Al4Sb3As (P-43m, No. 215), strontium at the aluminum position, chemically ordered alloy by r²SCAN+rVV10 => Bader charge of the Sr atom (defect charge 0) 1.39 e, Bader charge of the Sr atom (defect charge -1) 1.40 e
Al3YN4 (Cm, No. 8), strontium at the yttrium position, chemically ordered alloy by r²SCAN => Bader charge of the Sr atom (defect charge +1) 1.38 e, Bader charge of the Sr atom (defect charge -1) 1.37 e